First-principles data

Compound, Space group, System, Functional, Remark, E_surf [J m-2]
Li4TaSb11O32, Fmmm, (100) surface plane, r2SCAN meta-GGA, -, 0.61
Sm4Re3Al5, C2221, (100) surface, DFT (PBEsol), -, 1.48
BaSrGaTaO6, F-43m, (211) surface, r2SCAN meta-GGA, -, 1.41
Sc2Ga4O9, P6_3/mcm, (11-20) surface plane, r2SCAN meta-GGA, -, 1.30
ScNi3Cu2, Cmmm, "(001) surface plane, spin-paired calculation", r2SCAN meta-GGA, -, 1.97
CsMoReO7, Cmc2_1, (010) surface plane, r2SCAN+U+rVV10, -, 0.23
Li13Zn11N12, Pmm2, (032) surface plane, r2SCAN meta-GGA, -, 0.94
SrTm2O4, Cmcm, (131) surface plane, r2SCAN meta-GGA, -, 1.20
Ti3Hg2B4, Immm, (001) surface, r2SCAN meta-GGA, -, 0.44
GdIn6GaSe20, P2, (10-1) surface, r2SCAN+rVV10, -, 0.22
cristobalite-like GeSe2, I-42d, (101) surface plane, r2SCAN+rVV10, -, 0.55
MgCuAs, F-43m, (311) surface, r2SCAN meta-GGA, perhaps lowered by a distortion, 0.96
La8PdTa6MoO32, P1, (001) surface plane, r2SCAN meta-GGA, may be polar, 1.09
K2MgHg2S4, Ibam, (031) surface plane, r2SCAN+rVV10, -, 0.38
GaAl3O6, Pc, (20-1) surface plane, r2SCAN meta-GGA, -, 1.68
Na7O2(PO4), Pna21, (201) surface, DFT (PBEsol), may be polar, 0.53
K2DyReO6, Fm-3m, (110) surface plane, r2SCAN meta-GGA, -, 1.09
LuHf2B6, R-3m, (10-12) surface plane, r2SCAN meta-GGA, -, 3.12
W4Ni2Rh3Ir7, Pm, "(201) surface plane, spin-paired calculation", r2SCAN meta-GGA, -, 3.04
Na6LiAl3Ge2O12, Pc, (110) surface plane, r2SCAN meta-GGA, perhaps lowered by a distortion, 1.19
Ca5TeSe3S, R3m, (10-17) surface plane, r2SCAN+rVV10, -, 0.67
Hf2(CN2)N2, Immm, (011) surface plane, r2SCAN meta-GGA, -, 0.86
PtHfS4, P-3m1, (01-14) surface plane, r2SCAN+rVV10, -, 0.76
Ag3Sn2Si3P6, I-43m, (110) surface plane, r2SCAN+rVV10, -, 1.15